Simulation summary

| formula | case | method | Al-H bond length in the transition state (breaking bond) [Å] | imaginary frequency of the transition state (magnitude, rigid slab) [cm-1] | transition-state net Bader charge of the adsorbate [e] | ZPE correction to the forward barrier [eV] |
|---|---|---|---|---|---|---|
| reaction AlH3(N(CH3)3)* → AlH2(N(CH3)3)* + H* on Al/Rh-terminated RhAl(110) precovered with 15.8 Rh per nm² | 1.01 nm² cell | rev-vdW-DF2 | 2.07 | 259 | 1.10 | -0.04 |